Calculated properties

a single Ni adatom on two layers of pseudomorphic Ni on Ru(0001) / PBEsol (remark: the added element's arrangement is assumed) / energy in the hcp hollow less that in the fcc hollow -0.096 eV